{"formula": "Ag3 Au8", "sg": "C2/m", "xc": "PET-MAD-S 1.6 (machine-learned potential)", "bulk modulus B [GPa]": 114}
{"formula": "Cl6 Cu2 In1 Tl1", "sg": "R-3", "xc": "PET-OMat-S (machine-learned potential)", "bulk modulus B [GPa]": 19}
{"formula": "Ca2 O3 Y1", "sg": "P-3m1", "xc": "MACE-MPA-0 (machine-learned potential)", "bulk modulus B [GPa]": 107}
{"formula": "Mg1 Pd2 Zr1", "sg": "P6_3/mmc", "xc": "EAM (force field)", "remark": "doubtful: it relaxed to a cell whose proportions differ from the given one's by over 8%", "bulk modulus B [GPa]": 119}
{"formula": "Ag1 Co4 Rh3", "sg": "Cm", "xc": "PET-OMat-S (machine-learned potential)", "bulk modulus B [GPa]": 180}
{"formula": "Au4 Pd3 Sc2", "sg": "C2/m", "xc": "PET-MAD-S 1.6 (machine-learned potential)", "bulk modulus B [GPa]": 118}
{"formula": "Ag1 Al1 In4 Se8", "sg": "P-42m", "xc": "MACE-MPA-0+D3(BJ) (machine-learned potential)", "bulk modulus B [GPa]": 34}
{"formula": "Co1 O6 P2", "sg": "P-31m", "xc": "SevenNet-l3i5 (machine-learned potential)", "remark": "not the ground state", "bulk modulus B [GPa]": 161}
{"formula": "Fe2 Ni9 Pt1", "sg": "Cmmm", "xc": "MACE-MPA-0 (machine-learned potential)", "bulk modulus B [GPa]": 211}
{"formula": "Ag7 Au1", "sg": "C2/m", "xc": "GFN1-xTB (tight binding)", "bulk modulus B [GPa]": 110}
{"formula": "Cu1 Ni2 Pt1 Ru4", "sg": "P4mm", "xc": "MACE-MPA-0 (machine-learned potential)", "bulk modulus B [GPa]": 254}
{"formula": "Al3 V4", "sg": "I4/mmm", "xc": "PET-OMAD-S (machine-learned potential)", "bulk modulus B [GPa]": 136}
{"formula": "Al2 As3 Bi3 Ga4", "sg": "P3m1", "xc": "SG4", "bulk modulus B [GPa]": 53}
{"formula": "Ag4 Sb1", "sg": "C2/m", "xc": "PET-MAD-S 1.6 (machine-learned potential)", "bulk modulus B [GPa]": 85}
{"formula": "Hg1 Se2 Zn1", "sg": "P6_3mc", "xc": "PET-OMat-S (machine-learned potential)", "bulk modulus B [GPa]": 47}
{"formula": "Co2 Fe5 Pd1", "sg": "R3m", "xc": "MACE-MPA-0 (machine-learned potential)", "bulk modulus B [GPa]": 179}